Computed values

compound & space group & case & method & remark & result \\
\hline
amorphous InGaZnO$_{4}$ generated with a cooling rate of 3 K/ps & - & O atom (bonded to 1 In, 1 Ga and 1 Zn; 1.47 Å from the defect) at interstitial H (charge -1; as a hydroxyl; nearest metals In at 2.3 Å, Ga at 2.5 Å, In at 2.5 Å, Ga at 2.8 Å and Zn at 3.0 Å) & LAK on r²SCAN geometries & such values missed their lab check; a learned potential made the glass; metals trap two of the electrons, and in HSE06 such forms are almost never as stable as charge +1 & ¹⁷O NMR quadrupolar coupling parameter C_Q 2.63 MHz \\
amorphous Al2O3 with 7.2 OH per nm² & - & reaction Mo(CO)6 → Mo(CO)5* + CO at a full inhibitor layer of methanethiol (bound by MeSH + OH* → CH3S* + H2O; 4.5 per nm²), less one molecule per cell,, 1.11 nm² cell, gas at 10 Pa & transition-state theory on r²SCAN+rVV10 & not checked against measurements; from a constrained structure, not a true saddle; one patch of a glass that a learned potential made; the slab has a lower form; with estimated vibrations & log10 of the pre-exponential factor for the reaction from the adsorbed state in s⁻¹ at 250 °C 12.2; log10 of the first-order rate constant for reaction of the adsorbed species, in s⁻¹, at 250 °C -10.5 \\
the gas-phase dissociative electron attachment e⁻ + Mo(NtBu)2(OH)2 → Mo(NtBu)(OH)2⁻ + NtBu & - & - & PBE0-D3(BJ)//ωB97X-D3(BJ) & not checked against measurements & 0 K thermochemical limit for the reaction 3.69 eV \\
bare W(110) slab & - & reaction HfCp(NMe2)3 → C11H22HfN3* + H* (by C-H scission; HfCp(NMe2)3 = (cyclopentadienyl)tris(dimethylamido)hafnium) at a full inhibitor layer of bis(dimethylamino)dimethylsilane (bound by SiMe2(NMe2)2 → SiC4H12N* + C2H6N*; 1.3 per nm²), 1.48 nm² cell, gas at 10 Pa & transition-state theory on optB88-vdW//r²SCAN+rVV10 & not checked against measurements; assumes that the H is carried off; the inhibitors move aside, over an unknown barrier; with estimated vibrations & log₁₀ of the net reaction rate per surface site (s⁻¹) at 150 °C, side reactions ignored -13.7; log₁₀ of the net reaction rate per surface site (s⁻¹) at 250 °C, side reactions ignored -12.5; log₁₀ of the net reaction rate per surface site (s⁻¹) at 350 °C, side reactions ignored -11.6 \\
aqueous-phase attack of the HF$_{2}$⁻ ion that cleaves the Si–N bond of Si(NH$_{2}$)$_{2}$(OH)-N(SiH$_{3}$)$_{2}$ (a cluster representing silicon nitride) & - & 3 further explicit waters, etchant at 1 mol/L, associative path & PBE0-D3(BJ)/SMD//B3LYP-D4 & this method missed its lab check & G(reactant complex) − G(separated reactants) at 25 °C 10.4 kJ mol⁻¹; activation free energy from the separated reactants to the first transition state (Si–F bond formation) at 25 °C 40.5 kJ mol⁻¹; G$_{rel}$ of the 1st intermediate (adduct, T = 25 °C, referenced to separated reactants) -12.6 kJ mol⁻¹; Gibbs energy ΔG of the 2nd intermediate (addition complex) relative to the infinitely separated reactants at 25 °C 27.0 kJ mol⁻¹; ΔG(TS3, H transfer) vs. separated reactants at 25 °C 46.1 kJ mol⁻¹; ΔG(separated reactants → adduct IM3) at 25 °C 41.2 kJ mol⁻¹ \\
Si$_{2}$N$_{2}$O & Cmc2$_{1}$ & pair made of F at the O position and O on the N site (F$_\text{O}$–O$_\text{N}$), in its lowest form at each charge & DD-r²SCAN & the pair may not be bound; its two charges lie on unlike sites or axes; not checked against measurements & (+2/0) thermodynamic transition level above the valence band edge 3.51 eV; d(E$_{T}$ − E$_{V}$)/dp, +2/0 level 8 meV/GPa; rate of change with pressure of E$_{C}$ − E$_{T}$ for the (+2/0) level 55 meV/GPa \\
C15 Al2Sc & Fd-3m & (110) top surface, current in that plane and perpendicular to [1-10], single crystal with fully diffuse surfaces & r²SCAN + a Boltzmann size-effect model & not checked against measurements; its bulk resistivity comes from a calculation that missed its lab check & resistivity at 295 K for a film thickness of 5 nm 29.1 micro-ohm cm; resistivity at 295 K for a film thickness of 10 nm 22.7 micro-ohm cm; resistivity at 295 K for a film thickness of 20 nm 19.2 micro-ohm cm \\
CH$_{3}$OH* → CH$_{3}$O* + H* on Rh(111) already carrying 9.9 × 10¹⁴ CO/cm² & - & 1.01 nm² cell & r²SCAN+rVV10//rev-vdW-DF2 & not checked against measurements; the slab's lower magnetic state isn't used & surface reaction energy ΔE, each adsorbate in its own cell 0.34 eV \\
SiO2 on Si(001) & - & added N atom (bonded to 2 H at 1.01 Å and 1 Si at 1.71 Å; 2.7 Å into the amorphous SiO2 from the interface) at a Si dangling bond (backed by three O) with added NH2 (charge 0; 2.7 Å into the amorphous SiO2 from the interface) in a stack & hybrid DFT (HSE06) & one small model of the interface & IAO-derived net atomic charge q(N) in the ground state -0.97 e \\
dimerized (100) face of Si$_{0.5}$Ge$_{0.5}$ (2×1 reconstruction, every dimer atom singly H-terminated) & - & reaction Si-H* + Hf(NMe2)4 → Si-NMe2* + HfH(NMe2)3 (Hf(NMe2)4 = tetrakis(dimethylamido)hafnium), 1.22 nm² cell & r²SCAN+rVV10 & one random arrangement of the alloy & final-state (FS) bond length of the new Si–N bond 1.73 Å \\
bond scission of adsorbed CH$_{3}$CH(CH$_{3}$)N that gives CH$_{3}$C(CH$_{3}$)N* and H* on copper (111) & - & - & optB88-vdW//rev-vdW-DF2 & the same calculation in rev-vdW-DF2 missed its lab check & E$_{TS}$ − E$_{IS}$, with the adsorbed reactant as initial state 1.03 eV \\
low quartz (SiO$_{2}$) & - & pair made of F at the O position and F at the O position (F$_\text{O}$–F$_\text{O}$), in its lowest form at each charge & DD-r²SCAN & not checked against measurements & P$_{min}$ (q = 0), lowest principal value of the elastic dipole tensor P$_{ij}$ (P > 0 for expansion) -3.3 eV; middle principal value of the elastic dipole tensor P$_{ij}$ at q = 0 (positive = expands the crystal) 0.9 eV; highest principal component of the elastic dipole tensor, P$_{max}$ (charge state 0, positive for expansion of the host) 8.8 eV \\
bare Mo(110) & - & C atom (in C8H10O2Ru; bonded to 3 H and C; one of 2 alike) of reacted tricarbonyl(2,3-dimethylbutadiene)ruthenium (split into C8H10O2Ru (on Mo) and CO (on Mo)), coverage 0.89 per nm² & r²SCAN on r²SCAN+rVV10 geometries & other products may be lower; the hole is probably overscreened in this small cell; a charge-transfer final state, so the main line may lie higher & Bader charge on core-ionised C, counting the hole's positive charge -1.11 e; extra electrons in the adsorbate's Bader volumes with the core hole relative to the ground state (overestimate of charge transfer) 0.76 \\
Ta$_{2}$N & P$\bar{3}$1m & F interstitial (F$_\text{i}$), most stable site, F next to 4 Ta and 3 N, F taken from HF with release of H2 & r²SCAN+rVV10 on rescaled r²SCAN geometries & not checked against measurements & solution energy E$_{sol}$ excluding zero-point energy 2.30 eV; impurity solution energy after r2SCAN zero-point correction 2.27 eV \\
Si & - & Ta interstitial (Ta$_\text{i}$), charge 0, spin 1/2, about C3v symmetry, nucleus: Si with 4 Si at 2.32 to 2.40 Å and 1 Ta at 2.52 Å, 2.52 Å from the atom with the most spin & r²SCAN on HSE06 geometries & sensitive to the k-mesh & spin density integrated over the atom's Voronoi cell 0.011 electrons \\
Co vacancy on Si-terminated fluorite CoSi2(111) & - & ideal cut, lowest-energy termination & DFT (r2SCAN) & not checked against measurements; the saddle point is unconfirmed; this ideal face wouldn't be stable in equilibrium & absolute value of the imaginary phonon frequency of the saddle-point configuration 4.3 THz \\